{"compound": "Ge3 Si1 Sn4", "space_group": "#156", "method": "DFT-r2SCAN", "volume [Å³/atom]": 28}
{"compound": "Pb8 S1 Se5", "space_group": "#12", "method": "DFT-PBEsol", "density of states within about 0.4 eV of the Fermi level [states/eV per atom]": 0.357, "energy of mixing from Pb4S3 and Pb4Se3 in the R-3m structure [meV/atom]": 0.063}
{"compound": "hafnium tin carbide (Hf6SnC)", "space_group": "#148", "system": "(11-20) surface plane, 4.2 Å thick layer", "method": "DFT-r2SCAN", "density of states within about 0.2 eV of the Fermi level [states/eV per atom]": 1.020}
{"compound": "Fe2Pt", "space_group": "I41/amd", "system": "(001) surface, 11.3 Å film", "method": "DFT-PBEsol", "mean distance to the nearest neighbour [Å]": 2.542, "distance between the film's outermost nuclei [Å]": 9.254, "shortest distance between two atoms [Å]": 2.489}
{"compound": "gallium aluminum arsenide (GaAlAs2)", "space_group": "#44", "system": "(100) surface plane, 7.4 Å thick layer", "method": "DFT-r2SCAN", "work function [eV]": 5.6}
{"compound": "S1 Se5 Zr3", "space_group": "#8", "method": "HSE06+D3", "lattice constant a [Å]": 6.502, "lattice constant b [Å]": 11.26, "lattice constant c [Å]": 6.283, "density [g/cm³]": 5.058, "mean distance to the nearest neighbour [Å]": 2.624, "mean distance from Zr to its 6 nearest neighbours [Å]": 2.662}
{"compound": "wurtz-stannite Ag2CdSiS4", "method": "DFT-r2SCAN", "mean electron effective mass [m_e]": 0.22}
{"compound": "magnesium iridium phosphide (MgIrP)", "space_group": "#189", "method": "SevenNet-l3i5 (machine-learned potential)", "remark": "doubtful: it relaxed to a cell whose proportions differ from the given one's by over 8%", "formation energy [eV/atom]": -0.7}
{"compound": "intermetallic TiV2Mn", "space_group": "#71", "method": "DFT-r2SCAN", "elastic Debye temperature [K]": 384.0}
{"compound": "ZrCu3", "space_group": "P63/mmc", "system": "(0001) surface, 10.4 Å film", "method": "HISS", "remark": "doubtful: it includes the strain energy of another functional's geometry", "surface energy [J/m2]": 1.8}
{"compound": "Al3AsSb2", "space_group": "P63mc", "system": "neutral Sb interstitial, 48-atom cell", "method": "TASK", "remark": "doubtful: the moment doesn't fit the electron count, so bands are partly filled on this k-mesh", "net spin moment of the cell [μB]": 0.850, "largest spin moment on one atom [μB]": 0.060}
{"compound": "hafnium sulfide (HfS3)", "space_group": "#11", "system": "S-site Au (Au_{S}) (site 1 of 3), substituted fraction x = 1/24", "method": "r2SCAN+rVV10", "remark": "doubtful", "net spin moment of the cell [μB]": 0.333, "largest spin moment on one atom [μB]": 0.132}
{"compound": "YCuS2", "space_group": "P212121", "system": "N substituting for S (site 1 of 2), 1 in 16", "method": "DSH", "remark": "doubtful", "computed widest gap near the Fermi level [eV]": 1.916}
{"compound": "C2 P1 S3 Y6", "space_group": "#12", "system": "C-site B (B_{C}), substituted fraction x = 1/6", "method": "DFT-r2SCAN", "density of states within about 0.4 eV of the Fermi level [states/eV per atom]": 0.152}
{"compound": "lanthanum aluminum antimonide (La6AlSb2)", "system": "(10-10) slab, around 7 Å in thickness, indices relative to the ordered structure's axes, outermost La exchanged for Lu", "method": "BLYP", "remark": "doubtful", "density of states within about 0.2 eV of the Fermi level [states/eV per atom]": 1.633}
{"compound": "intermetallic ZrTi5(10-10)", "space_group": "#189", "system": "8.9 Å thick layer", "method": "DFT-r2SCAN", "work function [eV]": 3.2}